Calculated properties

Compound & Space group & System & Theory & Remark & Result \\
\hline
tetragonal Ni$_{2}$USi$_{2}$ & #129 & - & PET-OMat-S (machine-learned potential) & without LO-TO splitting & highest optical phonon frequency at Γ 379 1/cm \\
CuPS3 & P42/mnm & at 2 GPa & DFT (PBEsol) & doubtful: the result may have an error that comes from the set-up or the analysis & conduction-band effective mass 1.66 m0 \\
cubic HfMnF$_{6}$ & #225 & noncollinear tetrahedral spin configuration & DFT (LDA) & - & net magnetization 0.0 μ_B/atom \\
NpOSe & P4/nmm & +0.8% uniaxial strain along [100] & DFT (PBEsol) & doubtful & near-Fermi-level density of states (DOS, window half-width ≈ 0.2 eV) 2.018 states/eV per atom; DOS spin polarization near E$_{F}$ 99.68 % \\